Calculated properties

Compound  Space group  Case  Functional  Remark  Result
alpha-GaN  -  indium–indium defect pair (In_Ga–In_Ga)  hybrid DFT (HSE06)  -  net spin magnetic moment ms at defect charge 0 0 Bohr magnetons
AlYBa2O5  P2_1/c  (10-1) face, half a layer of Ba termination above Ba, O, O, YO2, Al2O2, YO2, O, O, Ba and 2 Ba, from the bulk band edges  hybrid DFT (HSE06)  -  electron affinity -1.39 eV
CuBaP2O7  P-1  (01-1) face, O termination above O, Ba and CuPO2, from the bulk band edges  hybrid DFT (HSE06)  -  electron affinity 3.17 eV
Li2PtI6O18  P3  zinc substitutional on lithium (Zn_Li), Wyckoff position 1a at (0, 0, 0), chemical potentials set by the host's decomposition phases  r²SCAN with HSE06 band edges  -  E_f(q = +1, EF = E_VBM) -1.34 eV; E_f(q = 0, EF = E_VBM) 0.97 eV; E_f(q = -1, EF = E_VBM) 3.83 eV
ordered CdTe0.75S0.25  Pmm2  lithium substitutional on cadmium (Li_Cd), at (0, 0.5, 0.06) on the 1b Wyckoff position  hybrid DFT (HSE06)  -  trap level Et − Ev (−/0) 0.04 eV; trap depth Ec − Et (−/0) 1.31 eV
Ir3RuO8  Immm  (001) face, 2 O termination above RuIr3O4  DFT (r2SCAN)  -  WF 5.97 eV
Ga3Sr3SbSi2O14  P321  fluorine substitutional on oxygen (F_O), crystallographic site 2d, x/a = 1/3, y/b = 2/3, z/c = 0.78  DD-RSH-CAM  -  trap level Et − Ev (−/+) 6.69 eV; trap depth Ec − Et (−/+) 0.90 eV
SnAg2TeS2  Imm2  vacant tin site (Va_Sn), in the growth limit that most favours this defect  r²SCAN+rVV10 with HSE06 band edges  -  defect formation enthalpy with the Fermi energy at midgap 1.22 eV
trirutile Ta2CrO6  P4_2/mnm  (100) face, 3 O termination above CrTa2  DFT (r2SCAN)  -  magnetic moment within the atomic spheres of the uppermost Cr atoms 2.83 Bohr magnetons
Tl3BS3  P2_1/m  vacant thallium site (Va_Tl), atomic position 2e: 0.17, 0.25, 0.02  hybrid DFT (HSE06)  further charges may be stable  trap level Et − Ev (−/0) 0.01 eV; trap depth Ec − Et (−/0) 1.74 eV
Y3Zr3CuTe2  P-62m  (10-10) surface, ending in Y over Te  DFT (r2SCAN)  -  mean in-plane tensile surface stress 0.3 N/m
VCuLiO4  Imma  (121) face, O termination above half a layer of Li and 3 O  DFT (r2SCAN)  -  γ_surf 0.85 J m-2
C22H24O16Pr2  P-1  -  r²SCAN+rVV10  -  V/N 10.1 A^3/atom
Li2KBO3  Pnma  (011) face, Li termination above K, from the bulk band edges  DFT (r2SCAN)  -  E_vac − E_VBM 4.17 eV
huntite-type YSc3B4O12  -  (11-23) face, O termination above 2 O and B, from the bulk band edges  DFT (r2SCAN)  -  electron affinity 1.93 eV
ordered TiRhSb0.5As0.5  Pm  nitrogen substitutional on arsenic (N_As), site 1a: 0.25 0 0.24  r²SCAN with HSE06 band edges  -  number of unpaired electrons (q = 0) 0.00; number of unpaired electrons (q = -1) 1; number of unpaired electrons (q = -3) 1; number of unpaired electrons (q = -4) 0.00